First-principles data

PBE+D3(BJ) gives SbVS4 (space group P63/mmc) (spins ferromagnetic) a volume of 19.3 Å³/atom. MACE-MPA-0 (machine-learned potential) predicts that SrCaZr2O6 (space group P4/mmm) has a volume of 14.6 Å³/atom. GFN1-xTB (tight binding) predicts that PbSi4C3Ge2 (space group R3m) (at 8 GPa) has a volume of 14.9 Å³/atom. PET-OMat-S+D3(BJ) (machine-learned potential) predicts that trigonal In3Ga2AlN6 (space group #156) has a volume of 13.4 Å³/atom.